DFT results

| Compound | Case | Functional | Remark | Result |
|---|---|---|---|---|
| interstitial-type H defect near the boundary of non-crystalline ZrO2 on non-crystalline SiO2 | host a-SiO2, depth from interface 1: 0.8 Å, bonded neighbors: 1 O at q = +1, 1 Zr at q = -1 | r²SCAN | one site in one model; shallow levels aren't counted; includes a wider rearrangement of the stack; its depth differs with its charge | equilibrium trap charge state with E_F at E_v of a-ZrO2 1 e; stable charge state at the CBM of amorphous ZrO2 -1 e |
| reaction 2 NiCp2(g) + SiH4(g) → Ni2Si(s) + 4 CpH(g) | - | CCSD(T) with measured sublimation enthalpies and rev-vdW-DF2's formation energy of the solid | - | enthalpy of reaction at 298 K -2.16 eV |